Ni₃ZnAl₂ (P4/mmm), (110) facet, 8.1 Å thick layer by DFT-HSE06 (remark: doubtful: it includes the strain energy of another functional's geometry) => surface energy 1.66 J/m²
Pd6Au5In (Immm), (001) surface, 12.5 Å film by DFT-HSE06 => calculated band gap 0.00 eV
Sr₃Ni₄Sb₄ (I4̄2m) by PBEsol+DMFT => largest lasting moment of a d shell in the paramagnet 0.106 μB, largest instantaneous moment of a d shell 0.965 μB
GaAl₆P₆As (R3m), neutral phosphorus monovacancy (V_P) (site 2 of 6), 42-atom cell, μ_i = μ_i(pure element) by DFT-HSE06 (remark: doubtful: it includes the strain energy of another functional's geometry) => defect formation energy 4.09 eV
Ba4Sn3O10 (I4/mmm), Bi substituting for Sn (site 1 of 2), 1 in 6 by optPBE-vdW (remark: doubtful) => net spin moment of the cell 0.370 μB, largest spin moment on one atom 0.076 μB
ScZrZn₂ (P4/mmm) by r²SCAN+SOC => density of states within about 0.2 eV of the Fermi level 0.794 states/eV per atom, mean Fermi velocity 2.576 10⁵ m/s
tavorite FeSO₄F (C2/c), substitutional nitrogen impurity at the oxygen site (N_O) (site 1 of 2), substituted fraction x = 1/16 by B3PW91 (remark: not the ground state) => calculated widest gap near the Fermi level 2.639 eV, calculated gap between filled and empty levels 2.639 eV, net spin moment of the cell 19 μB, largest spin moment on one atom 4.289 μB
V₅Se₄ (I4/m), substitutional cobalt impurity at the vanadium site (Co_V) (12-fold site), substituted fraction x = 1/15 by DFT-HSE06 => density of states within about 0.4 eV of the Fermi level 0.448 states/eV per atom
Ca₂AgGa₆Sn (C222), substitutional titanium impurity at the calcium site (Ti_Ca), substituted fraction x = 1/6 by DFT-PBEsol => substitution energy 2.60 eV
Ru₃Sn₇ (Im3̄m), substitutional osmium impurity at the ruthenium site (Os_Ru), substituted fraction x = 1/12 by DFT-HSE06 => calculated gap between filled and empty levels 0.000 eV
Pb₃Cd₃S₅Se (P1), neutral antisite sulfur on the lead sublattice (S_Pb) (site 2 of 3), 24-atom supercell by DFT (LDA) => calculated widest gap near the Fermi level 0.947 eV, calculated gap between filled and empty levels 0.947 eV
Sn₄SSe₇, substitutional chlorine impurity at the selenium site (Cl_Se) (site 7 of 7) in a sheet, substituted fraction x = 1/21 by DFT-r2SCAN => calculated widest gap near the Fermi level 1.099 eV, calculated gap between filled and empty levels 0.000 eV
Rb₂NbBr₂I₄ (C2/m) by PET-OMAD-S (machine-learned potential) => energy of formation -1.18 eV per atom
CsO₃ (P2₁/c), (100) facet, 11.6 Å thick layer by DFT-r2SCAN (remark: doubtful: it includes the strain energy of another functional's geometry) => surface energy 0.09 J/m²
MgTi₂O₅ (C2/c) by DFT-HSE06 => calculated widest gap near the Fermi level 4.401 eV, calculated gap between filled and empty levels 4.401 eV [lab value: MgTi2O5 (pseudobrookite, Cmcm): band gap = 3.4 eV]
CoTeBr (Pmmn), 2D form, 1 monolayer by DFT (LDA) => density of states within about 0.2 eV of the Fermi level 0.540 states/eV per atom, largest spin moment on one atom 0.000 μB
SnSi₂Ge₃ (Pmm2), neutral germanium monovacancy (V_Ge) (site 6 of 6), 24-atom supercell by DFT-HSE06 => calculated gap between filled and empty levels 0.000 eV
SbBO₃ (P1̄), 2D form, number of layers: 2 by r²SCAN+D3(BJ) => ionization potential 6.08 eV
NiAs-type NbS, substitutional tellurium impurity at the sulfur site (Te_S), substituted fraction x = 1/18 by r²SCAN+SOC => density of states within about 0.4 eV of the Fermi level 0.609 states/eV per atom
Sr₂ZrMnO₆ (Fm3̄m) by PBEsol+DMFT (remark: not the ground state) => largest lasting moment of a d shell in the paramagnet 2.946 μB, largest instantaneous moment of a d shell 3.148 μB
Zr₂N₂Te (P3̄m1), substitutional hafnium impurity at the zirconium site (Hf_Zr), substituted fraction x = 1/12 by DFT-r2SCAN => substitution energy 0.05 eV
Ta₄Mn (I4/m), (110) facet, 5.1 Å thick layer by DFT-HSE06 => work function 4.34 eV
TaPt2 (I4/mmm), (001) surface, 4.2 Å film by DFT-PBEsol => density of states within about 0.2 eV of the Fermi level 1.333 states/eV per atom
Fr₄HfTe₄ (I4̄2m), (110) facet, 10.9 Å thick layer by DFT-r2SCAN => surface energy 0.19 J/m²
MgSn2 (R32), Mn substituting for Mg, 1 in 8 by rev-vdW-DF2 => spin polarisation near the Fermi level -4.17 %, net spin moment of the cell 3.425 μB, largest spin moment on one atom 3.460 μB
Zr₄Zn₃Al (P4/mmm), (110) facet, 6.5 Å thick layer by DFT-HSE06 => density of states within about 0.2 eV of the Fermi level 0.865 states/eV per atom
Mo₃Zn₂N (P4₁32) by SevenNet-0+D3(BJ) (machine-learned potential) => volume 12.8 Å³ per atom
VS (Pnma), (110) facet, 5.5 Å thick layer by DFT-PBEsol => net moment 0.22 μB per atom
CsKMg₂As₂ (P4mm) by DFT-HSE06 => elastic constant C33 19.32 GPa, elastic constant C44 9.31 GPa, Poisson's ratio (Hill average) 0.204, longitudinal speed of sound in a polycrystal 3.375 km/s, transverse speed of sound in a polycrystal 2.058 km/s, elastic Debye temperature 218.4 K
Mg₂ScSn₃ (Cmmm), (010) facet, 21.4 Å thick layer by DFT (LDA) => surface energy 0.58 J/m²
PtSeTe (P3m1) by r²SCAN+D3(BJ) => density of states within about 0.4 eV of the Fermi level 0.328 states/eV per atom
CuNb₂Se₆ (C2/m), 2D form, number of layers: 2 by r²SCAN+D3(BJ)-ATM => cleavage energy 0.33 J/m²